Ag (Fm-3m), Cd on Ag's site at the coherent twin boundary on (111), relative to its site in the bulk; RPBE on rescaled r2SCAN geometries (VASP) (remark: not checked against measurements); site energy at 0.0 Å from the fault center (hexagonal stacking) -0.009 eV; E<sub>seg</sub> (cubic stacking, 2.4 Å from the fault midplane) -0.003 eV